First-principles data

At the MS-B86bl level, the neutral oxygen vacancy (VO) in Cu6SnO8 (copper tin oxide) (Fm-3m) (30 atoms per supercell, pure elements as reference) (remark: doubtful: it includes the strain energy of another functional's geometry) shows a formation energy E_f of 1.71 eV.